Computed values

[GGA-PBE] InGa₂AlO₆ (R3), Cd at the Al position, 1/4 substitution: substitution energy E_sub = 7.05 eV
[PET-OMat-S (machine-learned potential)] TaWS₂Se₂ (P3m1), P at the S position (next to 3 W), 1/8 substitution (remark: doubtful: it includes the strain energy of another functional's geometry): substitution energy E_sub = 1.30 eV
[MACE-MPA-0 (machine-learned potential)] Mg2Zr3O8 (P63mc), Ta substituting for Zr, 1 in 6: substitution energy E_sub = 1.18 eV
[PBE+D3] InAl₃AsPSb₂ (Pmm2), S at the As position, 1/4 substitution (remark: doubtful: it includes the strain energy of another functional's geometry): substitution energy E_sub = 0.16 eV
[r²SCAN] NbMoSe₂Te₂ (P-6m2), Sb at the Nb position, 1/4 substitution (remark: doubtful: it includes the strain energy of another functional's geometry): substitution energy E_sub = 3.47 eV
[SevenNet-l3i5 (machine-learned potential)] α-silicon nitride (P31c), O at the N position (site 2 of 4), 1/16 substitution: substitution energy E_sub = -0.66 eV
[GGA-PBE] Zr₂N (P4₂/mnm), P at the N position, 1/8 substitution (remark: doubtful: it includes the strain energy of another functional's geometry): substitution energy E_sub = 1.68 eV
[PET-OMat-S (machine-learned potential)] ThSc3As4 (Pm-3m), La substituting for Th, 1 in 4: substitution energy E_sub = -0.03 eV
[MACE-MPA-0 (machine-learned potential)] ordered Sn₁.₅Si₁.₅N₄ (P-6), C at the N position (next to 3 Si), 1/16 substitution: substitution energy E_sub = 2.65 eV
[AM05] MgB2TiO6 (R-3), Ag substituting for Mg, 1 in 4 (remark: doubtful: it includes the strain energy of another functional's geometry): substitution energy E_sub = 6.48 eV
[r²SCAN] Hf₃S₂Se₂Te₂, As at the Te position in a sheet, 1/6 substitution: substitution energy E_sub = 0.93 eV
[PET-OMat-S (machine-learned potential)] BaSrGa3Al (P3m1), La substituting for Sr, 1 in 4: substitution energy E_sub = -0.42 eV
[GGA-PBEsol] HfTiGe₂Si₂ (F222), Mn at the Ti position, 1/6 substitution: substitution energy E_sub = 1.80 eV
[PBE+D3] wurtzite mercury sulfide (P6₃mc), Ga at the Hg position, 1/18 substitution (remark: doubtful: it includes the strain energy of another functional's geometry): substitution energy E_sub = -0.46 eV
[vdW-DF-C09] CuGaSSe (Cc), Cl at the S position, in-plane biaxial strain of +0.75%, (001)-oriented ({001} in the tetragonal setting), 1 of 8 sites doped (remark: doubtful: it includes the strain energy of another functional's geometry): substitution energy E_sub = 1.22 eV
[PBE+D3(BJ)] NbMoS2Se2 (P-6m2), Cl substituting for S, 1 in 8: substitution energy E_sub = -0.65 eV
[GGA-PBE] WMoCuAl₅ (P4/mmm), Co at the W position, 1/4 substitution (remark: doubtful: it includes the strain energy of another functional's geometry): substitution energy E_sub = -0.07 eV
[LDA] MgSnSSe (R3m), Ag substituting for Mg, 1 in 7: substitution energy E_sub = 2.36 eV
[SevenNet-l3i5 (machine-learned potential)] Ba₂TaSnO₆ (P4/mmm), Sb at the Sn position, 1/4 substitution: substitution energy E_sub = 0.69 eV
[GGA-PBEsol] Cr₃Si (trichromium silicide) (Pm-3n), Ga at the Si position, 1/8 substitution (remark: doubtful: it includes the strain energy of another functional's geometry): substitution energy E_sub = 1.27 eV
[r2SCAN+SOC] Ti₂InC (P6₃/mmc), Cd at the In position, 1/8 substitution (remark: doubtful: it includes the strain energy of another functional's geometry): substitution energy E_sub = 0.61 eV
[LDA] ordered Sn₀.₀₆₂₅Ge₀.₈₁₂₅Si₀.₁₂₅ (P3m1), Bi at the Ge position (site 8 of 13), 1/39 substitution (remark: doubtful): substitution energy E_sub = 1.37 eV
[r²SCAN] Mg3ZnO4 (Pm-3m), Li substituting for Zn, 1 in 4: substitution energy E_sub = -0.03 eV
[MACE-MPA-0 (machine-learned potential)] fluorite-type cobalt disilicide (Fm-3m), Ga at the Si position, 1/16 substitution: substitution energy E_sub = 0.51 eV
[GGA-PBEsol] ZrNbO₄ (P-4m2), P at the O position (next to 2 Nb), 1/16 substitution (remark: doubtful: it includes the strain energy of another functional's geometry): substitution energy E_sub = 5.67 eV
[GGA-PBEsol] ordered Hf₀.₂₅Ti₀.₇₅Si₂ (C222), As at the Si position (next to 5 Si and 5 Ti), 1/24 substitution: substitution energy E_sub = -0.03 eV
[WC] TiMoN2 (P-3m1), O substituting for N, 1 in 18 (remark: doubtful: it includes the strain energy of another functional's geometry): substitution energy E_sub = -1.64 eV
[GGA-PBE] Mg₂Cd (Cmcm), Pb at the Mg position (next to 6 Cd and 6 Mg), 1/24 substitution: substitution energy E_sub = 0.34 eV
[PBE+D3(BJ)] BeI₂ (beryllium iodide) (C2/c), Cu at the Be position, 1/10 substitution: substitution energy E_sub = 1.81 eV
[GGA-PBEsol] Zr₂InC MAX phase (P6₃/mmc), Ga at the In position, 1/8 substitution: substitution energy E_sub = 0.05 eV
[vdW-DF-C09] TaPt₂S₄Se₂ (P-3m1), P at the Se position, 1/8 substitution (remark: doubtful: it includes the strain energy of another functional's geometry): substitution energy E_sub = 0.41 eV
[SevenNet-l3i5 (machine-learned potential)] ordered Ge₀.₇₅Si₀.₂₅ (R3m), As at the Ge position (next to 4 Ge), 1/21 substitution: substitution energy E_sub = 0.24 eV